Simulation summary

| compound | symmetry | system | experimental value | method | remark | result |
|---|---|---|---|---|---|---|
| Sr2Cu5Al5 | Cmmm | (010) surface | - | r2SCAN | - | surface energy γ 1.1 J/m2 |
| SrPt(BO3)2 | R-3 | - | - | r2SCAN | - | mass per unit volume 5.77 g/cm^3; energy relative to competing phases 17 meV atom⁻¹; cohesive energy Ec 5.91 eV per atom |
| Nb3Te | Pm-3n | - | - | r2SCAN | - | net magnetization 0.0 μB per atom |
| Dy5Sb2(131) surface | Cmcm | - | - | r2SCAN+rVV10 | - | WF 3.4 eV |
| defect chalcopyrite ZnGa2S4 | I-4 | - | - | HSE06 | - | net magnetization 0.0 μB per atom |
| sulvanite-type Cu3TaTe4 | - | - | - | r2SCAN | - | ion-clamped dielectric constant (r²SCAN) 8.43 |
| Mg4ZnSe5 | R3m | - | - | strained cells' stresses (r2SCAN+rVV10) | - | longitudinal (P-wave) modulus fed into AMSET 78 GPa |
| PbZrO4 | P2/c | - | - | HSE06 | - | calculated smallest valence-to-conduction band separation at the same k-point 3.52 eV |
| ζ-Mn2N | Pbcn | - | Mn2N (phase not stated): density 6.572 g/cm³ (X-ray density) | r2SCAN | - | mass per unit volume 6.18 g/cm^3; energy relative to competing phases 38 meV atom⁻¹; cohesive energy Ec 4.20 eV per atom; N(EF) 0.35 per eV per atom |
| RuNbO4(110) surface | I4_1md | - | - | r2SCAN | - | surface energy γ 1.4 J/m2 |
| HfGe2(021) surface | Cmcm | - | - | r2SCAN | - | WF 4.7 eV |
| TiSn2O4 | P4_2/mbc | - | - | r2SCAN | - | r2SCAN Boltzmann-transport lattice thermal conductivity κl along the best-conducting direction at 300 K 5.69 W/mK |
| Sc3AsTe2 | C2/m | - | - | r2SCAN | - | enthalpy of formation -1.4 eV per atom |
| Pd6BeSb2 | P-62m | - | - | Ziman's formula (on r2SCAN's electron-phonon coupling, with PBEsol's spin-orbit correction) | - | d ln ρe-ph/dT at T = 300 K (r2SCAN, SOC-corrected where applicable) 0.351 % per K |
| matlockite-type NdOCl | - | - | - | the Bethe-Salpeter equation (on r2SCAN's bands) | - | BSE binding energy of the lowest singlet exciton 0.373 eV; energy of the first bright exciton relative to the lowest singlet exciton 0.000 meV; energy of the first non-dark singlet exciton relative to the lowest singlet 0.000 meV; total oscillator strength of the lowest bright exciton 0.75 per nm³; lowest bright exciton oscillator strength for optimally polarised light 1.1 per nm³ |
| Na13Cd2(-111) surface | P-1 | - | - | r2SCAN+rVV10 | - | surface energy γ 0.3 J/m2 |
| Li2PbGeS4 | I-42m | - | density 4.244 g/cm³ (tetragonal, 173 K, calculated from X-ray cell) | r2SCAN+rVV10 | - | mass per unit volume 4.25 g/cm^3; energy relative to competing phases -20 meV atom⁻¹; cohesive energy Ec 3.80 eV per atom |
| chalcopyrite AgAlS2 | I-42d | - | - | derived from AMSET without the carriers' screening of phonons (r2SCAN's bands fitted to HSE06's, with spin-orbit coupling), and from the phonons' Boltzmann equation (r2SCAN) | - | maximum n-type thermoelectric figure of merit at 600 K (κL scaled from 300 K) 0.343 |
| YAgSn | P6_3mc | - | - | PBEsol | - | minimum eigenvalue of the electron-phonon resistivity tensor ρe-ph at 300 K 20.94 uOhm cm; electrical resistivity anisotropy ratio (max/min) 2.79; electron-phonon resistivity at 77 K in the Ziman approximation 4.93 uOhm cm; temperature coefficient of the phonon-limited resistivity at 300 K 0.351 % per K; Drude scattering time τ at 300 K 43.5 fs; Drude plasma frequency ωp from PBEsol 2.05 eV |
| ScTi4N6 | C2/m | - | - | r2SCAN | - | modulus of rigidity (G) 165 GPa; E 398 GPa |
| FeIn3 | P4_2/mnm | without spin polarization | - | r2SCAN | - | mass per unit volume 7.99 g/cm^3; cohesive energy Ec 2.82 eV per atom |
| NaTlTe | P4/nmm | - | - | HSE06+D3 | - | average volume per atom 30 Å3/atom |
| Mg3TeO6 | R-3 | temperature: 300 | - | Boltzmann equation in PET-MAD, on a structure that the potential relaxed and DFT didn't | - | mean lattice thermal conductivity κL at 300 K (BTE, machine learning potential) 7.75 W/mK; κph at 300 K along the most thermally conductive direction, from the BTE using a machine learning potential (MLP) 8.04 W/mK; κL along the lowest-κ direction at 300 K (MLIP, BTE) 7.17 W/mK; ratio of κL along the most conductive direction to that along the least conductive at 300 K (Boltzmann transport, ML interatomic potential) 1.12; average isotopically pure lattice thermal conductivity at 300 K (BTE, machine-learning potential) 7.84 W/mK; mean frequency-normalised phonon linewidth at 300 K from MLIP-based Boltzmann transport 1.70 % |
| Mg2Cu3Be | P6_3/mmc | - | - | r2SCAN | - | average volume per atom 13 Å3/atom |
| 2H-WTe2 | - | - | WTe2 (orthorhombic, Pmn21): density 9.43 g/cm³ (298 K) | r2SCAN+rVV10 | - | mass per unit volume 9.46 g/cm^3; energy relative to competing phases 30 meV atom⁻¹; cohesive energy Ec 4.55 eV per atom |
| HfSiO4 | I41/amd | - | HfSiO4 (amorphous): band gap 6.0 eV | an optimally tuned hybrid with spin-orbit coupling | - | calculated band gap 8.5 eV |
| MgNiGe2O6 | R3 | - | - | r2SCAN+U | - | mass per unit volume 5.57 g/cm^3; energy relative to competing phases 16 meV atom⁻¹ |
| Ta3WTe2S6 | Imm2 | - | - | r2SCAN, for the best-conducting or the mean polarisation | above a zero of ε1 at 0.97 eV that is too damped to count | lowest plasmon energy for the electric field along the most conductive direction or averaged over directions 21.14 eV |
| TiAl4C4 | P-3m1 | - | - | r2SCAN | - | rms Fermi velocity 2.42 10⁵ m/s; unscreened plasma frequency along a 1.66 eV; plasma frequency for light polarized along b 1.66 eV; plasma frequency along the c axis 1.23 eV |
| Ba3BiO | Pm-3m | - | - | r2SCAN+rVV10 | - | bulk modulus K 43 GPa |
| SrPdSnSb | Cmcm | - | - | r2SCAN+rVV10, with independent particles | - | film k at 365 nm 1.96; n_film(365 nm) 1.89 |
| V2O3F3 | P1 | - | - | r2SCAN | - | average volume per atom 13 Å3/atom |